First-principles data

Compound, Space group, Theory, Shear modulus G [GPa], Modulus of elasticity [GPa]
NiMg7O8, No. 225, r2SCAN, 132, 315
AlMg2AgTe4, No. 121, r2SCAN+rVV10, 14, 39
La3Ge2Si2, C2/m, r2SCAN, 44, 109
In2Cu2SeS3, No. 5, r2SCAN, 26, 70
AgMgCa, No. 62, r2SCAN+rVV10, 17, 46
Al4Fe3Mn, No. 229, PBEsol, 112, 278
Al3Hf2C4, No. 194, r2SCAN, 169, 398
W2Gd2O9, No. 14, r2SCAN+U, 58, 153
MnRbO2, No. 2, r2SCAN, 21, 55
NiEuN, No. 131, r2SCAN, 56, 144
MgCs6O4, No. 186, r2SCAN+rVV10, 7, 19
Hf2Ga2Al, Fdd2, r2SCAN, 79, 197
Zn2Ti3N, No. 213, r2SCAN, 107, 260
TlFeO3, Pnma, r2SCAN+U, 73, 192
Pt2Nb, No. 71, r2SCAN, 114, 299
Ga2AgHf, No. 123, r2SCAN, 56, 146
Be2La4SrBaO10, No. 4, r2SCAN, 60, 156
InFe2Y6, No. 71, r2SCAN, 28, 72
AlGeO3, No. 162, r2SCAN+rVV10, 77, 196
Pd6Au2Al, C2/m, r2SCAN, 42, 117
VMo4Si3, I4/mcm, r2SCAN, 133, 340
Sb14Te13Se8, No. 148, r2SCAN+rVV10, 20, 49
Au2Nb, No. 191, r2SCAN, 70, 187
Ba3Ru2O9, R-3m, r2SCAN, 52, 133